Computed values

| Formula | Symmetry | Method | Mean distance between the platinum site and the 7 closest atoms [Å] |
|---|---|---|---|
| FeCoPt2B4 | Pm | DFT-LDA | 2.422 |